With LDA, we obtain for Ca4Ir4Ru3Au [P2/m, #10] a theoretical band gap of 0.0 eV.
With HISS, we obtain for a (100)-oriented surface of Cd4MnS4Se [I-4, #82] (9.2-Å-thick slab) a theoretical band gap of 2.7 eV.
With r2SCAN, we obtain for a (10-10)-oriented surface of Mg3Y3RhPd2 [P-62m, #189] (12.6-Å-thick slab) a theoretical band gap of 0.0 eV.
With N12, we obtain for ordered Sr2Si0.5Ge0.5O4 [Cmmm, #65] a theoretical band gap of 3.7 eV.